Computed values

- amorphous Si3N4 with 4.3 NH2 and 4.3 NH per nm², 1-hexene adsorbed, 1.16 nm² cell: r²SCAN+rVV10 (remark: one patch of a glass that a learned potential made; the slab has a lower form) shortest distance from the molecule's H to the surface's N 2.58 Å, net Bader charge of the adsorbed molecule -0.01 e
- bare Co(0001) slab, H2O adsorbed on a full inhibitor layer of aniline (bound by aniline → C6H6N* + ½ H2; 2.0 per nm²), 1.47 nm² supercell: r²SCAN+rVV10 (remark: includes a rearrangement of the surface) shortest distance from the molecule's H to the surface's N 2.20 Å, shortest distance from the molecule's O to the surface's H 2.13 Å, net Bader charge of the adsorbed molecule -0.06 e
- AlN(0001) with every outermost Al atom capped, 75% by NH2 and 25% by NH3, dichlorobis(cyclopentadienyl)hafnium adsorbed, 1.00 nm² supercell: r²SCAN+rVV10 (remark: the polar slab has an unscreened field) shortest distance from the molecule's H to the surface's N 2.51 Å, net Bader charge of the adsorbed molecule -0.02 e
- amorphous Si2N2O with 1.7 NH2, 3.4 OH and 3.4 NH per nm², butanethiol adsorbed, 1.18 nm² cell: r²SCAN+rVV10 (remark: one patch of a glass that a learned potential made; the slab has a lower form) shortest distance from the molecule's H to the surface's N 2.04 Å, shortest distance from the molecule's S to the surface's H 2.65 Å, net Bader charge of the adsorbed molecule -0.01 e